Task: estimate the HSE06+D3 result for CdSnO2 (space group Imma).
Answer: volume 17.4 Å³/atom

Task: estimate the r2SCAN result for ordered Ga0.5Al0.5S (space group I4/mcm).
Answer: density 3.170 g/cm³, mean distance to the nearest neighbour 2.433 Å, lattice constant a 7.556 Å, lattice constant c 5.901 Å and mean distance from the S site to its 2 nearest neighbours 2.261 Å